A complex of a Ge-for-In substitution and a Zn-for-In substitution (Ge(In)–Zn(In)) in bixbyite indium(III) oxide (charge +1, spin 1/2, on the In site with 6 O at a mean 2.18 Å and the In site with 6 O at a mean 2.19 Å, about C1 symmetry, nucleus: In with 6 O at 2.11 to 2.43 Å, 2.43 Å from the atom with the most spin) was studied in PBEsol on HSE06 geometries (remark: a lower, rearranged state exists; the isotropic part lacks core polarization), where its isotropic ¹¹⁵In hyperfine coupling a equals -107 MHz and its axial ¹¹⁵In hyperfine coupling b (A∥ = a + 2b) equals 1.31 MHz.
Within DD-PBE0 on HSE06 geometries, Mg on In's site next to a vacancy of P in zinc-blende InP [F-43m] (charge +1, spin 1/2, about C3v symmetry, nucleus: In with 3 P at 2.52 Å, with the most spin, mean of 3 alike) (remark: this charge is never the stable one; the isotropic part lacks core polarization) is found to have an isotropic ¹¹⁵In hyperfine coupling a of 197 MHz and an axial ¹¹⁵In hyperfine coupling b (A∥ = a + 2b) of 49.5 MHz.